Simulation summary

We ran GW (G₀W₀@r2SCAN) on BPSe$_{2}$S$_{2}$ (P1) and found that its theoretical electronic band gap is 2.99 eV.
When the TiC electrode on 2.2-nm-thick HfO$_{2}$ and 0.4-nm-thick SiO$_{2}$ with 1 aluminum atom(s) in the capping plane, 3 oxygen-plane and 4 contact-plane sites unoccupied, and 3 oxygen atom(s) in the second plane is calculated with VASP (PBE), the threshold voltage (Vt) is 0.0272 V, the channel sheet carrier density is 13.1 10¹²/cm² and the WF_eff is 4.22 eV.